Simulation summary

We ran r²SCAN+U on Ag2FeO3 (C2/m) and found that its ρ is 6.78 g/cm3 and its ΔE vs. competing phases is 40 meV per atom.

We ran r2SCAN on L12 NbRh3 and found that its ρ is 11.54 g/cm3, its ΔE vs. competing phases is 7 meV per atom, its cohesive energy of the solid is 6.26 eV per atom and its density of states at the Fermi energy is 0.50 per eV per atom.

When Ta2WMo3P2 (C2) is calculated with PBEsol, the ρ is 12.55 g/cm3 and the density of states at the Fermi energy is 0.52 per eV per atom.

We ran r²SCAN+U on NiO(OH) (C2/c) and found that its ρ is 4.50 g/cm3 and its ΔE vs. competing phases is 14 meV per atom. When NiO(OH) (β) is measured, the density is 4.6 g/cm³.

We ran r²SCAN+U on Sr2FeVO6 (Cmmm) and found that its ρ is 5.37 g/cm3 and its ΔE vs. competing phases is 71 meV per atom.

When ordered Hf0.5Zr0.5Cl4 (Pma2) is calculated with PBE, the ρ is 2.22 g/cm3, the ΔE vs. competing phases is 30 meV per atom and the cohesive energy of the solid is 4.24 eV per atom.

We ran r2SCAN on Lu2CuRuO6 (P2_1/m) and found that its ρ is 9.19 g/cm3, its ΔE vs. competing phases is 64 meV per atom and its cohesive energy of the solid is 5.98 eV per atom.

When NaMnF4 (P2_1/c) is calculated with r²SCAN+rVV10, the ρ is 3.39 g/cm3, the ΔE vs. competing phases is -25 meV per atom and the cohesive energy of the solid is 4.34 eV per atom.